DFT results

* CuGeAs2 [I-42d], (110) surface: DFT-r2SCAN electron work function 5.06 eV
* Bi₂AsTe [R3̄m], (101̄4) slab: r2SCAN+rVV10 electron work function 4.16 eV
* Cu₂Mo₃Se₄ [P1̄], (1 0 0) slab: DFT-r2SCAN electron work function 5.09 eV
* Nb₂RuIr₃ [Cmmm], (1 5 1) slab: DFT-r2SCAN electron work function 4.68 eV
* Er3Mn2Co7 [R-3m], (10-14) surface: DFT-r2SCAN electron work function 3.20 eV
* LaCuI [P3̄m1], (0001) slab: r2SCAN+rVV10 electron work function 4.52 eV
* Ir₈SbAs₂₃ [Pm], (0 1 0) slab: DFT-r2SCAN electron work function 4.95 eV
* MgTaRh₂ [P4/mmm], (1 1 0) slab: DFT-r2SCAN electron work function 4.39 eV
* Tb₃Al [Pm3̄m], (2 2 1) slab: DFT-r2SCAN electron work function 2.96 eV
* Mo₃Ir [Pm3̄n], (2 2 1) slab: DFT-r2SCAN electron work function 4.33 eV
* WAl₅ [P6₃22], (101̄1) slab: DFT-r2SCAN electron work function 4.27 eV
* LiZr₂Te₄ [P2/m], (0 0 1) slab: r2SCAN+rVV10 electron work function 3.33 eV
* Fe8Co2Ga [C2/m], (10-1) surface: DFT-r2SCAN electron work function 4.51 eV
* Ba₃MgTl [Pmc2₁], (1 2 0) slab: r2SCAN+rVV10 electron work function 2.73 eV
* Sc₂OsAu [Fm3̄m], (1 1 1) slab: r2SCAN+rVV10 electron work function 3.69 eV
* Hf₃Ni₂Si₃ [Cmcm], (1 3 0) slab, spin polarisation off: DFT-r2SCAN electron work function 4.32 eV
* HfZn2Al [P4/mmm], (212) surface: DFT-r2SCAN electron work function 4.04 eV
* Sc₂Ir₃Al [Cmmm], (1 3 1) slab: DFT-PBEsol electron work function 4.38 eV
* MgCu₅ [R32], (101̄4) slab: DFT-r2SCAN electron work function 4.11 eV
* Sr₈Mn₃N₈ [C2/m], (2 0 1) slab: DFT-r2SCAN electron work function 1.91 eV
* Ca₂Co₂Cl [P6₃/mmc], (0001) slab: DFT-r2SCAN electron work function 3.55 eV
* low-temperature trivanadium pentoxide, (3 1 0) slab: DFT-r2SCAN electron work function 4.45 eV
* CaMgGa3 [I-4m2], (112) surface: DFT-r2SCAN electron work function 3.95 eV
* MnCu₄In [P6₃mc], (101̄0) slab: DFT-r2SCAN electron work function 4.42 eV